DFT-HSE06 gives the point defect As_S (next to 1 Hf and 2 Zr) in a sheet of HfZrTaS₆ (sublattice concentration 1/18) (remark: doubtful) a density of states within about 0.4 eV of the Fermi energy of 0.186 states/eV per atom.
r2SCAN+D3(BJ) gives the point defect S_Se (next to 1 Ir and 2 Sn) in IrSnSe₄ in C2/m, No. 12 (sublattice concentration 1/24) a density of states within about 0.4 eV of the Fermi energy of 0.577 states/eV per atom.
DFT-HSE06 predicts that Ca3Ni4Sn4 in I-43m has a density of states within about 0.4 eV of the Fermi energy of 0.474 states/eV per atom.
DFT-r2SCAN gives the neutral point defect Mg_Au in BaMgAuAg in R3m, No. 160 (periodic cell with 32 atoms) a density of states within about 0.4 eV of the Fermi energy of 0.485 states/eV per atom.
optB88-vdW predicts that a neutral Pt vacancy (site 3 of 5) in PtSeTe in P3m1 (45-atom cell) has a density of states within about 0.4 eV of the Fermi energy of 0.383 states/eV per atom.
In experiments on Ni3Fe (Pm-3m), the ordered moment is 2.97 μB (Cu3Au type, for Fe, ordered, neutron diffraction). optB86b-vdW predicts that awaruite (Ni₃Fe) has a density of states within about 0.4 eV of the Fermi energy of 0.932 states/eV per atom, a spin polarisation in the vicinity of the Fermi level of -61.51 % and a maximum atom-resolved spin moment of 2.844 μ_B.
DFT-PBEsol predicts that the point defect In_Al (4-fold site) in Sr₂Pt₄CuAl₃ in P4̄m2, No. 115 (sublattice concentration 1/12) has a density of states within about 0.4 eV of the Fermi energy of 0.448 states/eV per atom.
v2-sregTM predicts that the point defect Zn_Mo in α-molybdenum diboride (sublattice concentration 1/8) has a density of states within about 0.4 eV of the Fermi energy of 0.441 states/eV per atom.
rev-vdW-DF2 predicts that Ti6Pt7Al16 in Fm-3m has a density of states within about 0.4 eV of the Fermi energy of 0.346 states/eV per atom.
HSE12s predicts that a neutral Ti vacancy (site 2 of 2) in NbTi2Mo2S10 in Cm (30-atom cell) (remark: doubtful: the cell, or its vacuum, may be too small for this result) has a density of states within about 0.4 eV of the Fermi energy of 0.242 states/eV per atom.
rVV10 gives the neutral point defect Va_Te (site 3 of 4) in NbMo₂Se₂Te₄ in P3m1, No. 156 (periodic cell with 36 atoms) (remark: doubtful: the cells may differ in a second way, such as a distortion that only some of them made, so their differences needn't come from the stated change) a density of states within about 0.4 eV of the Fermi energy of 0.498 states/eV per atom.
HSE12s predicts that Nb₂Mn₃Ge in R3̄m, No. 166 has a density of states within about 0.4 eV of the Fermi energy of 0.565 states/eV per atom, a spin polarisation in the vicinity of the Fermi level of 1.29 % and a maximum atom-resolved spin moment of 4.281 μ_B.